First-principles data

Within r2SCAN+rVV10, PuRbGeSe3 in #11 is found to have a magnitude of e²qQ/h at the Ge site of 39.4 MHz and a position of the highest-frequency peak in the germanium NQR spectrum of 6.52 MHz.
PbCH5SBr3 in Pm was studied in DFT (r2SCAN), where its magnitude of e²qQ/h at the S site equals 26.1 MHz and its position of the highest-frequency peak in the sulfur NQR spectrum equals 13.1 MHz.